## tetragonal BiInO$_2$Sc (I4mm, #107), -2.4% biaxial strain in the (001) plane
revTPSS results
DOS near E$_F$ (about ±0.2 eV): 0.192 states/eV per atom